Calculations on the elementary step SiHOC(CF3)(CHC(CF3)(O))* → SiH* + hfac* over Ir(100) (hfac: hexafluoroacetylacetonate) with harmonic transition-state theory on RPBE//rev-vdW-DF2 yield a log10 k_fwd (s⁻¹) at 200 °C of 8.5, a log10 k_fwd (s⁻¹) at 300 °C of 9.3, a log10 k_fwd (s⁻¹) at 400 °C of 9.8 and a lg(k_rev/s⁻¹) at 300 °C, site-normalised, unit coverages of 2.4.

With harmonic transition-state theory on r2SCAN+rVV10//rev-vdW-DF2, we obtain for CH2CO(ads) → CH2C(ads) + O(ads) on the Rh(100) surface (remark: the same calculation in rev-vdW-DF2 missed its lab check on barriers) a log10 k_fwd (s⁻¹) at 200 °C of 0.2, a log10 k_fwd (s⁻¹) at 300 °C of 2.5, a log10 k_fwd (s⁻¹) at 400 °C of 4.1, a lg(k_rev/s⁻¹) at 300 °C, site-normalised, unit coverages of 1.1 and a log10 of the reaction probability per incident gas molecule at 300 °C of 0.0.

With harmonic transition-state theory on rev-vdW-DF2, we obtain for the reaction of 1,3-cyclohexadiene (chd*) to cyclo[CH2CHCHCHCHCH]* + H* on (CH3)3CN-covered Mo(110) with 2.9 (CH3)3CN per nm² (1.75 nm² cell, chd: 1,3-cyclohexadiene) (remark: this method missed its lab check on clean surfaces' barriers; may be too fast, as any rise to the separated fragments isn't counted) a log10 k_fwd (s⁻¹) at 200 °C of 10.8, a log10 k_fwd (s⁻¹) at 300 °C of 11.1 and a log10 k_fwd (s⁻¹) at 400 °C of 11.4.

Calculations on H abstraction from adsorbed Ru(chd)(CO)3, giving Ru(cyclo[CH2CHCHCHCHCH])(CO)3* and H*, on ruthenium(0001) bearing a CO precoverage of 3.8 nm⁻² (1.59 nm² cell, chd: 1,3-cyclohexadiene) with harmonic transition-state theory on RPBE//rev-vdW-DF2 (remark: may be too fast, as any rise to the separated fragments isn't counted) yield a log10 k_fwd (s⁻¹) at 200 °C of 1.5, a log10 k_fwd (s⁻¹) at 300 °C of 3.7, a log10 k_fwd (s⁻¹) at 400 °C of 5.3 and a base-10 logarithm of the reaction probability per incident gas molecule at 300 °C, if not blocked by the layer of -10.3.

With harmonic transition-state theory on optB88-vdW//rev-vdW-DF2, we obtain for Cl loss from adsorbed Si2Cl6 to give SiCl2SiCl3* and Cl* on the Ni/Si termination of NiSi(111) after preadsorption of 1.7 CH2CHCH2/nm² (1.16 nm² surface supercell) (remark: the same calculation in rev-vdW-DF2 missed its lab check on clean surfaces' barriers; may be too fast, as any rise to the separated fragments isn't counted) a log10 k_fwd (s⁻¹) at 200 °C of 5.3, a log10 k_fwd (s⁻¹) at 300 °C of 6.6, a log10 k_fwd (s⁻¹) at 400 °C of 7.5 and a base-10 logarithm of the reaction probability per incident gas molecule at 300 °C, if not blocked by the layer of -3.6.

Calculations on the reaction Ti(CH3)2Cp2* + H* → Ti(CH3)Cp2* + CH4* on N/Ti-terminated TiN(100) with harmonic transition-state theory on optB88-vdW//rev-vdW-DF2 (remark: the same calculation in rev-vdW-DF2 missed its lab check on barriers) yield a log₁₀(k_1/s⁻¹), forward step, per site with θ = 1 for each adsorbed reactant, T = 200 °C of 1.9, a log₁₀(k_1/s⁻¹), forward step, per site with θ = 1 for each adsorbed reactant, T = 300 °C of 3.8, a log₁₀(k_1/s⁻¹), forward step, per site with θ = 1 for each adsorbed reactant, T = 400 °C of 5.1 and a lg(k_rev/s⁻¹) at 300 °C, site-normalised, unit coverages of -9.4.

With harmonic transition-state theory on rev-vdW-DF2, we obtain for the reaction Ti(N(CH3)2)2Cl2* → Ti(N(CH3)2)Cl2* + N(CH3)2* on Si-terminated C54-TiSi2(111) precovered with 8.8 Si per nm² (1.36 nm² surface supercell) (remark: this method missed its lab check on clean surfaces' barriers; DFT didn't follow the whole path; may be too fast, as any rise to the separated fragments isn't counted) a log10 k_fwd (s⁻¹) at 200 °C of 9.0, a log10 k_fwd (s⁻¹) at 300 °C of 9.5, a log10 k_fwd (s⁻¹) at 400 °C of 9.9 and a log10 of the reaction probability per incident gas molecule at 300 °C of -2.8.

Calculations on the reaction Ni(Me-amd)2* → Ni(Me-amd)* + Me-amd* on Al-terminated NiAl(100) (Me-amd: N,N'-dimethylacetamidinate) with harmonic transition-state theory on r2SCAN+rVV10//rev-vdW-DF2 (remark: the same calculation in rev-vdW-DF2 missed its lab check on barriers) yield a log10 k_fwd (s⁻¹) at 200 °C of 10.3, a log10 k_fwd (s⁻¹) at 300 °C of 10.7, a log10 k_fwd (s⁻¹) at 400 °C of 11.0, a lg(k_rev/s⁻¹) at 300 °C, site-normalised, unit coverages of 4.3 and a log10 of the reaction probability per incident gas molecule at 300 °C of 0.0.

With harmonic transition-state theory on optB88-vdW//rev-vdW-DF2, we obtain for the reaction Ru(acac)3* → Ru(acac)2* + acac* on Al-terminated RuAl(100) precovered with 11.2 H per nm² (1.61 nm² cell, acac: acetylacetonate) (remark: the same calculation in rev-vdW-DF2 missed its lab check on clean surfaces' barriers; may be too fast, as any rise to the separated fragments isn't counted) a log10 k_fwd (s⁻¹) at 200 °C of 6.8, a log10 k_fwd (s⁻¹) at 300 °C of 8.1 and a log10 k_fwd (s⁻¹) at 400 °C of 9.0.

Calculations on CH3CH(CH2)CH3 elimination from surface-bound Al(CH3CH(CH2)CH3)3Br, giving adsorbed Al(CH3CH(CH2)CH3)2Br and adsorbed CH3CH(CH2)CH3, on Al-terminated D023 ZrAl3(110) with harmonic transition-state theory on RPBE//rev-vdW-DF2 (remark: only an estimate, as no saddle converged) yield a log10 k_fwd (s⁻¹) at 200 °C of 10.3, a log10 k_fwd (s⁻¹) at 300 °C of 10.7, a log10 k_fwd (s⁻¹) at 400 °C of 11.0 and a lg(k_rev/s⁻¹) at 300 °C, site-normalised, unit coverages of 7.0.

With harmonic transition-state theory on RPBE//rev-vdW-DF2, we obtain for the reaction Hf(NH)I3* → HfI3* + NH* on Hf/N-terminated HfN(100) (remark: no saddle was found on the path) a log10 k_fwd (s⁻¹) at 200 °C of -11.9, a log10 k_fwd (s⁻¹) at 300 °C of -7.4, a log10 k_fwd (s⁻¹) at 400 °C of -4.2 and a lg(k_rev/s⁻¹) at 300 °C, site-normalised, unit coverages of 8.9.

With harmonic transition-state theory on RPBE//rev-vdW-DF2, we obtain for the reaction acac* + HI* → Hacac* + I* on Cu(111) (Hacac: acetylacetone (enol), acac: acetylacetonate) (remark: no saddle, as the path falls straight to the products) a log₁₀(k_1/s⁻¹), forward step, per site with θ = 1 for each adsorbed reactant, T = 200 °C of 7.6, a log₁₀(k_1/s⁻¹), forward step, per site with θ = 1 for each adsorbed reactant, T = 300 °C of 8.2, a log₁₀(k_1/s⁻¹), forward step, per site with θ = 1 for each adsorbed reactant, T = 400 °C of 8.6 and a lg(k_rev/s⁻¹) at 300 °C, site-normalised, unit coverages of -6.4.

With harmonic transition-state theory on optB88-vdW//rev-vdW-DF2, we obtain for the reaction CuH* → Cu* + H* on Al/Cu-terminated θ-CuAl2(101) (remark: the same calculation in rev-vdW-DF2 missed its lab check on barriers) a log10 k_fwd (s⁻¹) at 200 °C of 12.0, a log10 k_fwd (s⁻¹) at 300 °C of 12.2, a log10 k_fwd (s⁻¹) at 400 °C of 12.3 and a lg(k_rev/s⁻¹) at 300 °C, site-normalised, unit coverages of 10.9.

Calculations on the reaction Ni(acac)* → Ni* + acac* on Si-terminated NiSi2(111) (acac: acetylacetonate) with harmonic transition-state theory on optB88-vdW//rev-vdW-DF2 (remark: the same calculation in rev-vdW-DF2 missed its lab check on barriers) yield a log10 k_fwd (s⁻¹) at 200 °C of 10.7, a log10 k_fwd (s⁻¹) at 300 °C of 11.1, a log10 k_fwd (s⁻¹) at 400 °C of 11.5 and a lg(k_rev/s⁻¹) at 300 °C, site-normalised, unit coverages of 11.4.

With harmonic transition-state theory on rev-vdW-DF2, we obtain for the reaction Cu(CH3)* → Cu* + CH3* on Al/Cu-terminated η2-CuAl(001) (axes b < c < a) (remark: this method missed its lab check on barriers) a log10 k_fwd (s⁻¹) at 200 °C of 6.4, a log10 k_fwd (s⁻¹) at 300 °C of 7.6, a log10 k_fwd (s⁻¹) at 400 °C of 8.4 and a lg(k_rev/s⁻¹) at 300 °C, site-normalised, unit coverages of 7.9.

With harmonic transition-state theory on r2SCAN+rVV10//rev-vdW-DF2, we obtain for the surface reaction of adsorbed Si3H8 with adsorbed Cl, giving adsorbed SiH3SiH2SiH2 and HCl, on Si-terminated tetragonal WSi2(112) carrying 8.0 pre-adsorbed Cl per nm² (1.24 nm² surface supercell) (remark: the same calculation in rev-vdW-DF2 missed its lab check on clean surfaces' barriers; the surface itself rearranges; the layer rearranges into a lower form than its reference; the layer has a lower arrangement that the search missed; the barrier may be too high, as the path starts above the reactants' lowest state; the layer rearranges into a higher form than its reference, and a lower one may exist; may include a further rebuilding of the surface) a log₁₀(k_1/s⁻¹), forward step, per site with θ = 1 for each adsorbed reactant, T = 200 °C of -8.6, a log₁₀(k_1/s⁻¹), forward step, per site with θ = 1 for each adsorbed reactant, T = 300 °C of -5.0, a log₁₀(k_1/s⁻¹), forward step, per site with θ = 1 for each adsorbed reactant, T = 400 °C of -2.5 and a lg(k_rev/s⁻¹) at 300 °C, site-normalised, unit coverages of 3.9.

Calculations on AlH2(Cp)* → AlH2* + (Cp)* on Al/Ir-terminated IrAl(110) with harmonic transition-state theory on RPBE//rev-vdW-DF2 (remark: a bond is so stretched that an adsorbate may be little more than its pieces; an adsorbate's ring lies on the surface, and has nearly left its metal; the barrier may be far too high, as the path may not begin at the reactant's lowest pose) yield a log10 k_fwd (s⁻¹) at 200 °C of -5.0, a log10 k_fwd (s⁻¹) at 300 °C of -1.9 and a log10 k_fwd (s⁻¹) at 400 °C of 0.2.